{"formula": "marcasite-type iron diphosphide", "sg": "Pnnm", "xc": "r²SCAN", "mean LO phonon frequency ωLO [meV]": 57}
{"formula": "ErRu₂Ge₂", "sg": "I4/mmm", "xc": "r²SCAN", "pressure derivative of the highest mode frequency [cm-1/GPa]": 2.8, "Grüneisen parameter of the highest-frequency mode": 1.41, "lowest mode gamma of vibrations at 50 cm-1 or higher": 0.4, "B [GPa]": 152}